{"compound": "alpha-Al2O3", "space_group": "R-3c", "system": "C_O–Zn_Al pair, charge 0, spin 1/2, about C1 symmetry, nucleus: Al with 5 O at 1.85 to 1.99 Å and 1 C at 2.04 Å, 2.04 Å from the atom with the most spin", "method": "r2SCAN on HSE06 geometries", "remark": "this charge is never the stable one; the isotropic part lacks core polarization", "²⁷Al Fermi contact coupling A_iso [MHz]": 44.5, "²⁷Al dipolar hyperfine coupling b (A∥ = a_iso + 2b) [MHz]": 6.75}
{"compound": "regular Hf atom (as a self-trapping site) near the interface of amorphous HfO2 on amorphous In3GaZn2O8", "system": "2.4 Å into the amorphous HfO2 from interface 1, at a site bonded to 6 O, Fermi level at the VBM of amorphous In3GaZn2O8", "method": "HISS", "remark": "one site in one model; not checked against measurements", "formation energy from the neutral site as built, charge 0 [eV]": 0.00}
{"compound": "IrSi", "space_group": "Pnma", "system": "Co diffusion by exchange with a vacancy, at a Si lattice site with a paired Si vacancy, cell axes ordered b < a < c", "method": "RPBE on r2SCAN geometries", "remark": "not checked against measurements", "vacancy–solute binding energy, positive for attraction [eV]": 0.29}
{"compound": "α-cristobalite SiO2(101) surface with 4.9 single silanol groups/nm²", "system": "reaction O-H* + SiH3Me → O-SiH2Me* + H2 (first ligand exchange), 1.63 nm² supercell", "method": "transition-state theory on r2SCAN+rVV10", "remark": "this method missed its lab check on barriers", "base-10 logarithm of the forward reaction rate (s⁻¹ per vacant site) for the gaseous reactant at 1 Torr and 100 °C": -15.6, "base-10 logarithm of the forward reaction rate (s⁻¹ per vacant site) for the gaseous reactant at 1 Torr and 200 °C": -12.0, "base-10 logarithm of the forward reaction rate (s⁻¹ per vacant site) for the gaseous reactant at 1 Torr and 300 °C": -9.6, "base-10 logarithm of the forward reaction rate (s⁻¹ per vacant site) for the gaseous reactant at 1 Torr and 400 °C": -7.9, "base-10 log of the elementary-step rate constant, in s⁻¹, from the adsorbed initial state at 100 °C": -9.4, "base-10 log of the elementary-step rate constant, in s⁻¹, from the adsorbed initial state at 200 °C": -5.1}